First-principles data

## GaN, substitutional osmium impurity at the gallium site, charge +3, spin 1, about C3v symmetry, nucleus: Ga with 4 N at 1.93 to 2.00 Å, 5.18 Å from the atom with the most spin
PBEsol on HSE06 geometries results
remark: the isotropic part lacks core polarization
gallium-69 contact hyperfine constant: -1.22 MHz
axial hyperfine coupling constant b of ⁶⁹Ga (with A∥ = a + 2b): 0.02 MHz

## β-Ga$_{2}$O$_{3}$, substitutional iron impurity at the gallium site adjacent to a substitutional chlorine impurity at the oxygen site, charge +1, spin 5/2, on the O site with 3 Ga at a mean 1.91 Å and the Ga site with 6 O at a mean 2.00 Å, about C1 symmetry, nucleus: Ga with 4 O at 1.83 to 1.86 Å, 3.38 Å from the atom with the most spin
r2SCAN on HSE06 geometries results
remark: the isotropic part lacks core polarization; in a test radical the isotropic part was over 25% off the all-electron value
gallium-69 contact hyperfine constant: 8.24 MHz
axial hyperfine coupling constant b of ⁶⁹Ga (with A∥ = a + 2b): 0.88 MHz